formula & space group & case & theory & remark & result & experiment \\
\hline
orthorhombic GeSe$_{2}$ & Fdd2, no. 43 & (100) plane strained biaxially by -2.4% & PET-OMat-S+D3(BJ) (machine-learned potential) & - & strain energy 4.641 meV atom⁻¹; average of the two in-plane principal stresses (tension taken as positive) -1.145 GPa & - \\
hexagonal NiFeSb & P-62m, no. 189 & - & BEEF-vdW & not the ground state & density of states within about 0.2 eV of the Fermi energy 0.852 states/eV per atom; spin polarisation near the Fermi level -46.11 %; maximum local spin moment 2.400 μ_B & - \\
triclinic C$_{10}$H$_{6}$N$_{2}$O$_{4}$ & P-1, no. 2 & at a pressure of 1.5 GPa & r2SCAN+D4 & - & calculated smallest direct gap 2.153 eV & - \\
monoclinic NiLaBaSbO$_{6}$ & Cm, no. 8 & at a pressure of 4 GPa & hybrid DFT (HSE06) & - & total magnetic moment per atom 0.20 μB per atom & - \\
ZnNbF6 & Fm-3m & -1% biaxial strain in the (001) plane & DFT (r2SCAN) & - & strain energy 2.693 meV atom⁻¹; average of the two in-plane principal stresses (tension taken as positive) -2.425 GPa & - \\
21H-SiC & P3m1, no. 156 & (0001) plane strained biaxially by -3% & DD-RSH-CAM & - & calculated smallest direct gap 3.981 eV & unstrained SiC (cubic, F-43m): smallest direct gap = 6.0 eV (300 K) \\
Ta3O8 & Pmma & +1.5% uniaxial strain along [010] & DFT (r2SCAN) & - & density of states within about 0.4 eV of the Fermi energy 0.427 states/eV per atom; strain energy 5.734 meV atom⁻¹; uniaxial normal stress (compression negative) 8.927 GPa & - \\
In4SnSb2Se & Aem2 & - & PET-OMAD-S (machine-learned potential) & - & cell volume per atom 33.5 Å3/atom & - \\
monoclinic RuYCa$_{2}$O$_{6}$ & C2/m, no. 12 & - & DFT-PBEsol & not the ground state & maximum local spin moment 1.950 μ_B & - \\
Mo5W4Al & P4/mmm & - & DFT (r2SCAN) & - & cell volume per atom 15.7 Å3/atom & - \\
tetragonal CoGeOS & P4/nmm, no. 129 & - & rev-vdW-DF2 & - & ΔE$_{f}$ -0.63 eV atom⁻¹ & - \\
tetragonal PdNiSi & P4/nmm, no. 129 & - & SevenNet-0 (machine-learned potential) & - & bulk elastic modulus 189 GPa & - \\